Calculated properties

Calculations on Mg₄Ag₅AuInHg (P2/m) with PET-MAD-S 1.6 (machine-learned potential) yield a polycrystalline shear wave velocity of 1.535 km s⁻¹ and a ΘD (elastic) of 195.4 K.
With rVV10, we obtain for Hf₃Ta₂S₂Se₈ (Cm) (remark: doubtful: it relaxed to a cell whose proportions differ from the given one's by over 8%) a DOS within ~0.4 eV of EF of 0.319 states/eV per atom.
With hybrid DFT (HSE06), we obtain for K2TiFeO6 (P4mm) a DOS within ~0.4 eV of EF of 0.096 states/eV per atom, a near-EF spin polarization of 39.92 % and a largest on-site spin moment of 2.461 μ_B.
Calculations on CuIn₄ (0 0 1) (P4/nbm) (t_film = 17.3 Å) with DFT (PBEsol) yield an average nearest-neighbor distance of 2.725 Å, a distance between the top and bottom atomic planes of the slab of 14.33 Å and a smallest interatomic separation of 2.707 Å.
With DFT-LDA, we obtain for Mg2Cd3SSe4 (R3m) an effective mass of electrons of 0.11 mₑ.
Calculations on TaMnCo₂ (1 1 0) (Fm3̄m) (t_film = 6.2 Å) with hybrid DFT (HSE06) (remark: doubtful: the result may owe much to the strain of another method's geometry) yield a vacuum work function of 4.68 eV.
With hybrid DFT (HSE06), we obtain for Hg substituting for Al (site 1 of 5) in TiAl3 (I4/mmm) (4.17% Hg) a DOS within ~0.4 eV of EF of 0.316 states/eV per atom.
Calculations on Cu₂HgGeS₂Se₂ (C2) with DFT (r2SCAN) yield a calculated E_LUMO − E_HOMO of 0.061 eV.
With PET-OMAD-S (machine-learned potential), we obtain for LuAg₅ (C2/m) (remark: doubtful: it relaxed to a cell whose proportions differ from the given one's by over 8%) a formation energy per atom of -0.10 eV/atom.
With hybrid DFT (HSE06), we obtain for CaY₂Cu₆ (P6/mmm) (remark: doubtful: it includes the strain energy of another functional's geometry) a formation energy per atom of -0.17 eV/atom.
With hybrid DFT (HSE06), we obtain for TiFe₂Al₅ (1 0 0) (I4/mmm) (t_film = 3.9 Å) a calculated E_gap of 0.00 eV.
With r2SCAN+D3(BJ), we obtain for Ti-site Hf (Hf_Ti) in Ti₂AlSn (P4/mmm) (substituted fraction x = 1/16) a DOS within ~0.4 eV of EF of 0.648 states/eV per atom.
With DFT (PBEsol), we obtain for Zn2SnSiN4 (Pmn21) a median energy of optical transitions of 6.923 eV.
With hybrid DFT (HSE06), we obtain for the (100) surface of ScInCrF6 (C2) (8.7 Å film) an average nearest-neighbor distance of 1.989 Å, a distance between the top and bottom atomic planes of the slab of 8.202 Å and a smallest interatomic separation of 1.863 Å.
Calculations on HfSeHBr (R3m) with BEEF-vdW yield a calculated minimum direct energy gap of 2.287 eV.
Calculations on Au-site Zn (Zn_Au) in RbKAuAs (Ama2) (substituted fraction x = 1/8) with DFT (r2SCAN) yield a cell parameter a of 6.247 Å, a length of lattice vector b of 7.810 Å, a unit-cell parameter c of 10.23 Å, an average bond length at the dopant site (2 nearest neighbors) of 2.389 Å and a change in average atomic volume of -0.416 %.
With GFN1-xTB (tight binding), we obtain for Si-site Al (Al_Si) (site 1 of 2) in Ge₃Si₂C (P3m1) (substituted fraction x = 1/18) a DOS within ~0.4 eV of EF of 0.144 states/eV per atom.
Calculations on Pb-site Ga (Ga_Pb) (site 1 of 3) in SrPb₃Ti₄O₁₂ (Amm2) (substituted fraction x = 1/6) with hybrid DFT (HSE06) (remark: doubtful) yield a calculated largest gap near EF of 1.688 eV.
Calculations on Hg-site Cd (Cd_Hg) in a sheet of mercury diiodide (substituted fraction x = 1/8) with hybrid DFT (HSE06) yield a calculated largest gap near EF of 2.971 eV and a calculated E_LUMO − E_HOMO of 2.971 eV.
Calculations on trititanium aluminide (1 0 0) (Pmmn) (t_film = 9.2 Å) with DFT-LDA (remark: doubtful: it includes the strain energy of another functional's geometry) yield an E_surf of 2.10 J/m2.
With DFT (r2SCAN), we obtain for Pt₅GaBi (P4/mmm) a cell parameter a of 3.969 Å and a unit-cell parameter c of 7.758 Å.
With hybrid DFT (HSE06), we obtain for Ba₃Si₂As₄ (0 0 1) (C2/c) (t_film = 6.5 Å) a calculated E_gap of 1.37 eV.
Calculations on Ni₃In (I4/mmm) with PET-OMat-S (machine-learned potential) yield a B0 of 156 GPa.
Calculations on KRb₃Li₄Te₄ (I4mm) with hybrid DFT (HSE06) yield a B0 of 19 GPa.
With DFT (PBEsol), we obtain for Be₂In₄SiGeN₈ (Amm2) an effective mass of electrons of 0.16 mₑ.
Calculations on PtCoNi₂Si₂ (P4mm) with DFT (PBEsol) yield a DOS within ~0.4 eV of EF of 0.661 states/eV per atom, a modulus of rigidity (Hill average) of 69.95 GPa, a Young's modulus E in the Hill approximation of 190.5 GPa, a single-crystal elastic constant C11 of 275.3 GPa, a single-crystal elastic constant C12 of 211.9 GPa and a single-crystal elastic constant C13 of 176.3 GPa.
With optPBE-vdW, we obtain for Pb substituting for Sb in Ni9Zn2Sb (P4/mmm) (1 in 4) (remark: doubtful: it includes the strain energy of another functional's geometry) a ΔE_sub of 1.20 eV.
With MACE-MPA-0 (machine-learned potential), we obtain for In₃Ga₂P₂As₃ (0 1 0) (Cm) (t_film = 8.2 Å) an E_surf of 0.50 J/m2.
With DFT (r2SCAN), we obtain for Mo-site Zr (Zr_Mo) in molybdenum monoboride (C2/c) (substituted fraction x = 1/14) a cell parameter a of 3.174 Å, a length of lattice vector b of 8.542 Å, a unit-cell parameter c of 3.092 Å, an average bond length at the dopant site (7 nearest neighbors) of 2.422 Å and a change in average atomic volume of 1.748 %.
Calculations on In4S2SeTe3 (Imm2) with DFT (r2SCAN) yield an average volume per atom of 26.8 Å³/atom.
Calculations on a neutral Rh-site vacancy (V_Rh) (12-fold site) in Y₃Rh₉Sn₃Si₂ (P6̄2m) (34-atom simulation cell) with DFT (r2SCAN) yield a DOS within ~0.4 eV of EF of 0.312 states/eV per atom.
With DFT (r2SCAN), we obtain for B-site C (C_B) in Mg₂B (C2/m) (substituted fraction x = 1/18) a ΔE_sub of 0.71 eV.